## MnNi7 [Fm-3m, #225]
DFT-r2SCAN results
bulk modulus K: 204 GPa

## Ni5Si [C2/m, #12]
DFT-r2SCAN results
bulk modulus K: 229 GPa

## Co8YZr3 [R3m, #160]
DFT-r2SCAN results
bulk modulus K: 151 GPa

## Ti2TaNbC4 [P2/m]
DFT-r2SCAN results
bulk modulus K: 292 GPa

## AgPdPt2Sc4 [R-3m, #166]
DFT-r2SCAN results
bulk modulus K: 128 GPa

## H4K2Pd [I4/mmm, #139]
DFT-r2SCAN results
bulk modulus K: 16 GPa

## As2Cu4La [P42/mnm, #136]
DFT-r2SCAN results
bulk modulus K: 104 GPa

## Ag6F12Ta [R-3, #148]
DFT-r2SCAN results
bulk modulus K: 44 GPa

## C3H11ClNOP [P-1, #2]
r²SCAN+rVV10 results
bulk modulus K: 16 GPa

## CuSr2Zn7 [P-4m2, #115]
DFT-r2SCAN results
bulk modulus K: 57 GPa

## Sc4SnO [C2/c]
DFT-r2SCAN results
bulk modulus K: 81 GPa

## AlMgNiPt [F-43m, #216]
DFT-r2SCAN results
bulk modulus K: 153 GPa

## NiAs-type chromium antimonide
DFT-r2SCAN results
bulk modulus K: 77 GPa

## Al2CuY2 [C2/m, #12]
DFT-r2SCAN results
bulk modulus K: 75 GPa

## Cu2MgSSiTe3 [Cm, #8]
r²SCAN+rVV10 results
bulk modulus K: 60 GPa

## AgAs4Pd3Sr2 [P-4m2, #115]
DFT-r2SCAN results
bulk modulus K: 89 GPa

## Sc5CBi2Sb [P4/mmm]
DFT-r2SCAN results
bulk modulus K: 76 GPa

## Ca5GaGe2 [I4/mcm, #140]
DFT-r2SCAN results
bulk modulus K: 38 GPa

## HfPd3Pt4 [Immm]
DFT-r2SCAN results
bulk modulus K: 226 GPa

## Ba2Ga3MgPt4 [P-4m2, #115]
DFT-r2SCAN results
bulk modulus K: 86 GPa

## C4CrSc3 [Immm, #71]
DFT-r2SCAN results
bulk modulus K: 174 GPa

## NP2Sc6 [P21/c, #14]
DFT-r2SCAN results
bulk modulus K: 93 GPa

## SnTe4Y5 [I4/m, #87]
r²SCAN+rVV10 results
bulk modulus K: 65 GPa

## AuCuS3Se [P21/m, #11]
DFT-r2SCAN results
bulk modulus K: 43 GPa